formula  symmetry  system  functional  work function [eV]
orthorhombic Al$_{4}$Ba$_{7}$Sb$_{9}$ (110) surface  No. 59  outermost layer a half layer of Sb, subsurface Ba  r²SCAN+rVV10  3.59
hexagonal NiPt$_{3}$ (10$\bar{1}$1) surface  No. 194  outermost layer NiPt, subsurface 2 Pt  r2SCAN  5.16
trigonal Al$_{2}$Co$_{3}$Mn (10$\bar{1}$1) surface  No. 164  outermost layer a half layer of Co, subsurface 3 Al  r2SCAN  4.35
Co2HfAl  Fm-3m  (110) surface, ending in Co2HfAl over Co2HfAl  r2SCAN  4.32